Crystal; Symmetry; System; Theory; Remark; Result
gaseous TeCl(NEtMe); -; name: chloro(ethylmethylamido)tellurium; G0W0@ωB97X-D3(BJ)//ωB97X-D3(BJ); not checked against measurements; "ionization energy of occupied level 2, counted from the highest, degenerate levels grouped 9.2 eV; ionization energy of occupied level 3, counted from the highest, degenerate levels grouped 11.0 eV; ionization energy of occupied level 4, counted from the highest, degenerate levels grouped 11.6 eV; ionization energy of occupied level 5, counted from the highest, degenerate levels grouped 12.1 eV; ionization energy of occupied level 6, counted from the highest, degenerate levels grouped 12.7 eV; ionization energy of occupied level 7, counted from the highest, degenerate levels grouped 13.1 eV"
bond scission of adsorbed CHCCHCHCHCC that gives CCCHCHCHCC* and H* on rhodium (100); -; -; rev-vdW-DF2; this method missed its lab check; activation energy (Ea) relative to the adsorbed reactant state 0.92 eV
bare C54-TiSi2(001); -; "surface Ti atom (bonded to 8 Si, and to S of the adsorbate; 0.1 Å below the adsorbate-free surface's top heavy atom) beside reacted SOCl2 (split into S (on Si and Ti), O (on Si and Ti) and 2 × Cl (on Ti)), coverage 0.64 per nm²"; r2SCAN ΔSCF on r2SCAN+rVV10 geometries; "its lab check passed, but had no case like this; the thin slab distorts; the surface is metastable, as it has a lower form; other products may be lower"; "binding energy offset of the titanium 2p3/2 photoemission peak from the substrate's own peak 0.46 eV; initial-state contribution to the Ti 2p3/2 core-level shift relative to the substrate peak 0.76 eV; final-state component of the Ti 2p3/2 CLS (referenced to the substrate line) -0.30 eV"
the reaction Ru(CO)5* → Ru(CO)4* + CO* on Al-terminated RuAl(100) precovered with 22.3 Ru per nm²; -; 1.61 nm² cell; harmonic transition-state theory on RPBE//rev-vdW-DF2; "the program warned about an electronic state; an adsorbed state may be short-lived; it may split as it lands; the search may have missed a lower arrangement of the layer; no saddle was found on the path; may be too fast, as any rise to the separated fragments isn't counted"; "log10(k1/s⁻¹), forward step, T = 200 °C 10.1; log10(k1/s⁻¹), forward step, T = 300 °C 10.6; log10(k1/s⁻¹), forward step, T = 400 °C 11.0"
amorphous SiO2 surface carrying 4.1 × 10¹⁴ OH/cm²; -; "band of the twist of CH2 bonded to C and N (mixed with the bend of OH bonded to Si; the higher in wavenumber of 2 such; one mode per cell) at the reacting site after the step O-H* + SiMe3(NC4H8) → O-SiMe2(NC4H8)* + CH4, 1.5 nm² surface cell"; r2SCAN+rVV10; "not checked against measurements; one small patch, and a learned potential made the glass; the product may have lower forms"; surface-normal component of the infrared intensity per cell 11 km/mol
amorphous In-Ga-Zn oxide (In:Ga:Zn = 1:1:2); -; O atom (bonded to 3 In and 1 Zn at 1.91 to 2.30 Å), defect-free, quenched sample 7; r2SCAN with semicore states; "such values missed their lab check; a learned potential made the glass"; nuclear quadrupole coupling constant C_Q of ¹⁷O -2.45 MHz
ordered inverse spinel O₄SnZn₂; P4₁22; potassium substitutional on zinc, Wyckoff position 4c, coordinated by 4 O at an average distance of 1.99 Å; DD-RSH-CAM; "a lower state may be missing; a charge may not be stable; this method missed its lab check on levels"; "zero-phonon line (ZPL) for electron capture at q = 0 2.93 eV; Franck–Condon shift for electron capture at charge 0 1.16 eV; average phonon energy for electron capture in charge state 0 57 meV; lower bound on the Huang–Rhys factor S for electron capture in charge state 0 20.4; classical barrier height Eb for radiationless electron capture at defect charge 0 0.67 eV; luminescence peak if a centre of charge 0 captures an electron radiatively 1.77 eV"
amorphous 1:2:1 indium-gallium-zinc oxide; -; "Zn atom (bonded to 5 O; 3.51 Å from the defect) at interstitial H (charge +1; as a hydroxyl; nearest metals Ga at 2.4 Å, Ga at 2.5 Å, In at 2.6 Å, Ga at 2.7 Å and In at 3.0 Å)"; HSE06 on r2SCAN geometries; "such values missed their lab check; a learned potential made the glass"; ⁶⁷Zn quadrupole coupling C_Q (eQV_zz/h) 11.9 MHz